Computed values

wurtzite GaN with Mg on 8.33% of the cation sites and Ti on 8.33% of the cation sites, (0001) film at 0% biaxial strain, one quasi-random Ga40Mg4Ti4N48 cell by r²SCAN (remark: the same calculation in r2SCAN+rVV10 missed its lab check) → in-plane optical dielectric constant (perpendicular to c) 5.60, ε∞ (E ∥ c) 5.84
InP(100)-(2×2), ending in P dimers with one H each, etch step *PH + HBr(g) → Br (on 2 In) + *PH-H (HBr splitting its H-Br bond), 1.39 nm² surface cell by r²SCAN+rVV10 (remark: not checked against measurements) → adsorption energy E_ads prior to reaction, with negative values for exothermic adsorption -0.48 eV, E(product) − E(separated reactants) -1.25 eV
M-phase (P21/c) HfO₂ (1̄11) film with 5 layers of metal ions and vacuum on both sides, after adsorption of 3 HCl per 44 Å² on each of the two surfaces by LDA on r²SCAN+rVV10 geometries (remark: not checked against measurements; sensitive to the arrangement of H) → abs(E_vac(top face) − E_vac(bottom face)) 0.00 eV
amorphous Hf2Si2O5N2, reaction Hf-N + H2O → Hf-OH + H-N of one molecule with one Hf-N bond, at one 2.17 Å bond picked as typical, with the attacked Hf bonded to 3 N and 5 O, and the leaving N to 1 Si and 3 Hf at angles of 90°, 109° and 125° to the bond by r²SCAN+rVV10 (remark: a learned potential made the glass; other bonds change too; the attacked bond doesn't fully break) → zero-point energy correction to the reaction energy (relative to the free gas and the empty glass) 0.12 eV